r2SCAN + T-matrix and Boltzmann transport predicts that the point defect S$_{\mathrm{C}}$ in 4H-silicon carbide (4H structure, h site of the C sublattice, defect charge +2, 1 × 10^20 defects per cm³, scattering by free carriers omitted, mean over directions) (remark: this method missed its lab check on dopants that give free carriers; the defect's scattering is probably a little low) has a LTC at 300 K with a 20 nm boundary MFP of 26.1 W/m·K, a LTC at 300 K with a 100 nm boundary MFP of 60.7 W/m·K and a LTC at 300 K with a 1000 nm boundary MFP of 135 W/m·K.

HSE06 (partly with r2SCAN force constants) + T-matrix and Boltzmann transport predicts that vanadium incorporated on the Ga sublattice in indium gallium zinc oxide in R3m (ordered structure, charge state +2, phonon-carrier scattering neglected, defect concentration 1×10²⁰ cm⁻³, directionally averaged) (remark: the same calculation in r2SCAN missed its lab check on dopants that give free carriers; the real, disordered material conducts heat much less well) has a κ$_{lat}$ at 300 K with the defects modeled as pure mass disorder of 25.2 W/m·K.

PBEsol (partly with r2SCAN force constants) + T-matrix and Boltzmann transport gives the point defect Y$_{\mathrm{Mg}}$ in periclase (magnesium oxide) (defect charge +1, concentration 1e20 cm⁻³, carrier-phonon scattering not included) (remark: the same calculation in r2SCAN missed its lab check on dopants that give free carriers; the defect's scattering is probably a little low) a κ$_L$ (300 K, defect IFC perturbation only) of 45.4 W/m·K.

HSE06 (partly with r2SCAN force constants) + T-matrix and Boltzmann transport predicts that the point defect Ag$_{\mathrm{In}}$ in ZB indium phosphide (defects of charge -2, ignoring scattering from mobile carriers) (remark: the same calculation in r2SCAN missed its lab check on dopants that give free carriers; the defect's scattering is probably a little low; the change in the bonds probably reaches beyond the atoms calculated) has a phonon thermal conductivity at 300 K and a defect density of 1 × 10¹⁷ cm⁻³ of 71.5 W/m·K, a lattice component of the thermal conductivity at 300 K with 1 × 10¹⁸ defects per cm³ of 69.8 W/m·K, a κ$_{lat}$(300 K) at a defect concentration of 1×10¹⁹ cm⁻³ of 58.6 W/m·K, a phonon thermal conductivity at 300 K and a defect density of 1 × 10²⁰ cm⁻³ of 33.8 W/m·K and a lattice part of the thermal conductivity at 300 K with 1 × 10²¹ defects per cm³ of 15.7 W/m·K.